First-principles data

With r2SCAN+rVV10, we obtain for Ca-substituted perovskite BaTiO$_{3}$ (7 Ca on Ba sites per 8 formula units) (quasi-random site occupation (one cell), zero-stress geometry) (remark: not checked against measurements) an E − 0.125 E(perovskite BaTiO$_{3}$) − 0.875 E(perovskite CaTiO$_{3}$) of 93.3 meV per formula unit.